First-principles data

Crystal	Symmetry	System	Functional	Remark	Threshold defect concentration (lowering the lattice thermal conductivity at 300 K by 10%) [cm⁻³]	Threshold defect concentration (lowering the lattice thermal conductivity at 300 K by 50%) [cm⁻³]
3C-SiC	F-43m	P on C's site, charge +1, no free-carrier scattering	r2SCAN + T-matrix and Boltzmann transport	this method missed its lab check on dopants that give free carriers; the defect's scattering is probably a little low; may not be converged in the phonon mesh	1e+19	3.1e+20